Calculated properties

[DFT (r2SCAN)] Y2MnAg [P4/mmm, no. 123]: volume = 23.8 Å³ per atom